DFT results

crystal & space group & case & method & remark & result \\
\hline
the gas-phase protolysis TaBr3I2 + HI → TaBr2I3 + HBr & - & - & PBE0-D3(BJ)//ωB97X-D3(BJ) & the same calculation in ωB97M-V missed its lab check on activation energies; the saddle lies below the separated products & 298 K activation enthalpy for the singlet channel measured from the separated-reactant asymptote 8.0 kJ mol⁻¹ \\
silicon (Si) & - & complex formed by substitutional nitrogen and substitutional sulfur, charge 0, spin 1/2, about C3v symmetry, nucleus: Si with 4 Si at 2.35 to 2.38 Å, 3.8 Å from the atom with the most spin, mean of 6 alike & r²SCAN on HSE06 geometries & the cell is far too small for this state; sensitive to the k-mesh & Voronoi spin population of the atom 0.011 electrons \\
the reactant complex of the gas-phase protolysis CuI + (CH3)3CNH2 → Cu((CH3)3CNH) + HI & - & singlet & PBE0-D3(BJ)//ωB97X-D3(BJ) & not checked against measurements & enthalpy relative to the separated reactants at 298 K -169.7 kJ mol⁻¹ \\
In$_2$O$_3$ (Ia-3) at a substitutional I doping level of 1.9×10²¹/cm³ (4.17% of O positions) & - & periodically doped with neutral impurities, r2SCAN cell parameters from before doping, excluding SOC & TASK on r²SCAN geometries & not checked against measurements & E$_F$ − E$_C$ (undoped host with the same number of electrons in jellium) 1.611 eV \\
zinc-blende ZnS(110) with 1 ML of H$_2$S (one per surface Zn), one third dissociated to SH + H & - & reaction S-H* + SiMe3(NMe2) → S-SiMe3* + HNMe2 (first ligand exchange), 1.22 nm² surface cell & rev-vdW-DF2//r²SCAN+rVV10 & not checked against measurements; a more strongly bound state lies off this path; the reference surface relaxed to a lower form & adsorption energy before reaction (negative if bound) -0.42 eV \\
alpha-aluminium oxide & - & complex formed by a calcium-on-aluminum substitution and a copper interstitial, charge +2, spin 1, about C1 symmetry, nucleus: O with 4 Al at 1.90 to 2.14 Å and 1 Cu at 1.92 Å, 1.92 Å from the atom with the most spin & hybrid DFT (HSE06) & - & principal component of A(¹⁷O) with the smallest absolute value -4.50 MHz; ¹⁷O HFC principal value A$_{ii}$ (second largest in magnitude) -4.57 MHz; ¹⁷O A-tensor eigenvalue of largest magnitude -47.4 MHz; core correction A$_{1c}$ to the ¹⁷O Fermi-contact hyperfine coupling 11.2 MHz \\
amorphous indium gallium zinc oxide with an atomic ratio of In:Ga:Zn = 2:1:3 & - & mean spectrum of 56 random O atoms, defect-free, 1 eV broadening, energy axis calibrated against the measured ZnO peak & r²SCAN with half a core hole & such values missed their lab check; a learned potential made the glass & O K-edge absorption onset at a cross section of 0.25 Mb 531.81 eV; O K-edge XAS centroid (528–548 eV) 538.70 eV; E$_{peak}$ (O K-edge XAS, peak 1 of 2) 534.9 eV; hν at the 2nd of 2 O K-edge absorption maxima 537.9 eV \\
Si replacing Cu at the Σ5 [001](210) symmetrical tilt boundary of fcc Cu & - & one silicon atom for every 0.14 nm² of grain boundary, elongated normal to it at 0 K with transverse dimensions constrained, 30-site bicrystal of least width 3.6 Å, boundaries separated by 12 Å, strain based on the clean bicrystal's length, positive values tensile & DFT (PBEsol) & not fully relaxed & normal component of stress at 17.25% extension 13.2 GPa; normal component of stress at 18% extension 13.1 GPa; normal component of stress at 21% extension 12.0 GPa; normal component of stress at 24% extension 11.5 GPa \\
gas-phase ion-pair formation e⁻ + Cu(acac)(C2Me2) → Cu(acac)⁻ + MeC≡CMe⁺ + e⁻ & - & C2Me2: 2-butyne, acac: acetylacetonato & r²SCAN-D4//ωB97X-D3(BJ) & not checked against measurements & thermochemical threshold at 0 K 10.50 eV \\
surface reaction H$_2$O* + F* ⟶ HF* + OH* on the Rh(100) slab & - & - & r²SCAN+rVV10//rev-vdW-DF2 & the same calculation in rev-vdW-DF2 missed its lab check; a lower minimum lies just before the saddle; no saddle was found on the path & energy of the highest point on the proposed path relative to the reactants adsorbed separately 0.24 eV \\
HZO (HfZrO$_4$) & Pc & complex formed by a nitrogen-on-oxygen substitution and a nitrogen-on-oxygen substitution, polar orthorhombic, alternating Hf and Zr (001) layers, +1 charge state, spin 1/2, occupying the O site coordinated by 1 Hf and 2 Zr (average distance 2.11 Å) and the O site coordinated by 1 Hf and 2 Zr (average distance 2.11 Å), near-C1 point symmetry & DD-PBE0 on HSE06 geometries & - & total hafnium spin population 0.04 electrons; total nitrogen spin population 0.84 electrons; total oxygen spin population 0.08 electrons; total zirconium spin population 0.04 electrons \\
Y–O bond cleavage in YCl$_2$(H$_2$O)-OY(OH)$_2$(H$_2$O) (a cluster model of Y$_2$O$_3$) by HF$_2$⁻ in aqueous solution & - & 3 additional explicit waters, etchant concentration 1 mol/L, via initial coordination of the entering group to the metal & ωB97M-V/C-PCM//B3LYP-D4 & this method missed its lab check; the metal has fewer neighbors than in many solids, so may react far more easily than its film; the metal may hold too few waters; ωB97M-V's barriers on metals are below measured ones; forms with a further bridge, which can be much lower, were left out & log10 of the per-bond transition state theory rate in s⁻¹ at 25 °C in 1 M etchant 1.8 \\
an adlayer of Me-amd on Al-terminated Ni2Al3(10-11) & - & 1.93 nm² cell, Me-amd: N,N'-dimethylacetamidinate & rev-vdW-DF2 & - & surface work function at 0.5 adsorbates/nm² 3.29 eV; mean Bader charge per adsorbate at 0.5 per nm² -0.97 e; surface work function at 1.0 adsorbates/nm² 2.84 eV; mean Bader charge per adsorbate at 1.0 per nm² -0.98 e; surface work function at 1.6 adsorbates/nm² 2.50 eV; mean Bader charge per adsorbate at 1.6 per nm² -1.00 e \\
initially bare Au(111), after adsorbing 1.1 O per nm² & - & removal of one surface atom as AuO(g), 0.87 nm² cell & rev-vdW-DF2//r²SCAN+rVV10 & not checked against measurements; an upper bound & removal energy of the most easily removed site found, with surface species providing any ligands 4.48 eV \\
SiO$_2$(101) (α-cristobalite, 4.9 single silanols/nm²) & - & band of the O-C stretch of CH3 bonded to O (2 modes per cell) at the reacting site after the step O-H* + Si(nPr)(OMe)3 → O-Si(nPr)(OMe)2* + MeOH, cell area 1.6 nm² & DFT (PBEsol) & not checked against measurements; the product may have lower forms; rough, from few k-points & infrared intensity per cell, sum of the two in-plane polarizations 450 km/mol \\
F/Zn(0001) (single adatom) & - & - & r²SCAN+rVV10 & - & shortest distance to an Zn atom at the most stable adsorption site 2.01 Å; elevation above the unadsorbed surface's outermost atom at the energetically lowest site 1.92 Å; Bader charge at the preferred adsorption site -0.77 e; unsigned Hirshfeld spin moment of the adatom in its ground-state adsorption site 0.00 Bohr magnetons \\
the reaction Ru(cymene)(tmm)* → Ru(cyclo[C(C(CH3)2)CHCHC(CH3)CHCH])(tmm)* + H* on Ru(0001) & - & cymene: p-cymene, tmm: trimethylenemethane & harmonic transition-state theory on optB88-vdW//rev-vdW-DF2 & the same calculation in rev-vdW-DF2 missed its lab check on barriers; an adsorbate's ring lies on the surface, and has nearly left its metal & base-10 logarithm of the per-site reverse rate constant in s⁻¹ at 300 °C and unit coverages -15.0 \\
Al2SbAs & P-4m2 & I on As's site, an ordered alloy & DD-RSH-CAM & spin-orbit coupling matters here, and is left out; a less sure level; may be too deep & (+/2+) CTL above the VBM 1.25 eV; (+/2+) CTL below the CBM 0.17 eV \\
tantalum metal (Ta) & Im-3m & nitrogen interstitial, lowest-energy site, N coordinated by 6 Ta & DFT (r2SCAN) & - & net Bader charge of nitrogen -1.78 e; volume of the N atom's Bader basin 9.6 Å^3 \\
amino-functionalized (001) facet of monoclinic-phase HfO$_2$, carrying 3.8 NH$_2$ bridges and 3.8 OH bridges per nm² & - & O atom (bonded to N and Hf of the surface) of adsorbed atomic O, adsorbate coverage of 0.95 per nm² & PBEsol ΔSCF on r²SCAN+rVV10 geometries & its lab check passed, but had no case like this; the surface is metastable, as it has a lower form; at best metastable, as a reacted form is lower; a bond of the surface opens & O 1s binding energy (referenced to the vacuum level of the adsorbate-free surface, calibrated to one measured line) 535.83 eV; binding energy offset of the oxygen 1s photoemission peak from the substrate's own peak 1.02 eV \\
zinc(II) oxide (ZnO) & - & complex formed by a copper-on-zinc substitution and a tin-on-zinc substitution, charge +2, spin 1/2, about C1 symmetry, nucleus: O with 1 Cu at 1.91 Å and 3 Zn at 1.97 to 2.00 Å, 1.91 Å from the atom with the most spin & r²SCAN on HSE06 geometries & in a test radical the isotropic part was over 25% off the all-electron value & isotropic hyperfine parameter a for ¹⁷O -40.9 MHz; ¹⁷O dipolar hyperfine coupling T (A∥ = a$_{iso}$ + 2T) -20.1 MHz \\
Al(111) (clean surface) & - & ordered monolayer of the carboxylic acid C9H18O2 (R-COOH → RCOO* + ½ H2, R = octyl), grafting density 4.15 molecules/nm², 2 per simulation cell & BEEF-vdW on rev-vdW-DF2 geometries & this kind of calculation missed its lab check; such changes were mostly too negative; a thicker slab binds a little more weakly & ΔWF upon coating -1.58 eV \\
orthorhombic Pmc2₁ MgZnO$_2$ with Sb at 1.3×10²¹ cm⁻³ on 6.25% of Mg sites & - & chemically ordered alloy, supercell of neutral dopants, lattice constants from undoped r2SCAN, m dopant site, SOC not included & DFT (r2SCAN) & the same calculation in HSE06 missed its lab check; another form is close in energy, and other methods may prefer it & calculated dopant-induced band-gap change ΔE$_g$ between host-derived band edges 0.327 eV \\
In2O3 (Ia-3) with Tl on 1.56% of the In sites (4.8×10²⁰ cm⁻³) & - & periodic array of neutral dopants, site beside 6 O, at the undoped r2SCAN lattice, site symmetry 2, no spin-orbit coupling & TASK on r²SCAN geometries & not checked against measurements; another form is close in energy, and other methods may prefer it & conduction electron group velocity as a fraction of the undoped band's at the filling level for one electron per dopant atom, corrected for folding by the dopant superlattice 0.95; unfolded conduction-band spectral weight at the Fermi level expected for one electron per dopant 90 %; Tl character of the conduction band at the Fermi level corresponding to one electron per dopant 7.9 %; projection of the pristine host conduction band onto the atom the dopant replaces, at the Fermi energy assuming one electron per dopant 0.9 % \\
reaction SiH3N(CH3)2* → N(CH3)2* + SiH3* on Si-terminated PtSi(011) (axes b < a < c) precovered with 3.8 N(CH3)2 per nm² & - & surface cell area 1.58 nm² & optB88-vdW//rev-vdW-DF2 & the same calculation in rev-vdW-DF2 missed its lab check on clean surfaces' barriers & activation barrier relative to the adsorbed reactant 0.51 eV \\
the aqueous conversion of [Co(C2O4)(OH)(H2O)3] (octahedral, singlet, ligand bound by 2 carboxyl O) to [Co(C2O4)(OH)(H2O)3] (octahedral, quintet, ligand bound by 2 carboxyl O) & - & ligand, in any protonation state: oxalate & PBE0-D3(BJ)/SMD//B3LYP-D4 with no outer waters & not checked against measurements & standard Gibbs free energy change at 25 °C -7.0 kJ mol⁻¹ \\
gas-phase dissociative electron attachment e⁻ + PtMe2(PMe3) → PtMe2⁻ + PMe3 & - & - & ωB97M-V//ωB97X-D3(BJ) & not checked against measurements & thermochemical threshold at 0 K 0.79 eV \\
CH$_3$ on Cp-precovered Ir(211) (1.6 Cp/nm²) & - & surface cell area 1.82 nm² & r²SCAN+rVV10//rev-vdW-DF2 & the same calculation in rev-vdW-DF2 missed its lab check on clean surfaces; the clean surface's cell may differ in width & weakening of adsorption relative to the clean surface (positive if weaker) 0.13 eV \\
oxygen vacancy with added NH near the interface of amorphous HfO$_2$ on monolayer WS$_2$ & - & within non-crystalline HfO$_2$, 1.1 Å from interface no. 1 & HSE06+D3(BJ) & one site in one model; the passivant doesn't stay bonded at the defect & total spin magnetic moment (q = +3) 1 Bohr magnetons; Hirshfeld spin moment of the N atom carrying the most spin, charge state +3 0.58 Bohr magnetons \\
gas-phase dissociation BMe2Ph → BMe2 + Ph & - & - & B2GP-PLYP-D3(BJ)//ωB97X-D3(BJ) & not checked against measurements & BDE(0 K) 4.98 eV \\
[Mg(HSO$_4$)(H$_2$O)$_5$]⁺(aq) & - & octahedral, singlet, ligand bound by 1 sulfuryl O, protonated at sulfuryl O; ligand, in any protonation state: sulfate & B3LYP-D4/C-PCM with no outer waters & - & O-H bond distance (most positive H) 0.972 Å; vibrational zero-point energy 399.7 kJ mol⁻¹; co-ordination number of the magnesium centre 6 \\
Ge(111), with one H on each top Ge atom & - & etch step (*Ge)GeCl3 + H2O(g) → *GeH + GeCl3(OH)(g) (H2O breaking the last Ge-Ge back bond), 1.25 nm² cell & r²SCAN+rVV10 & - & final-state length of the newly formed Ge–H bond 1.54 Å \\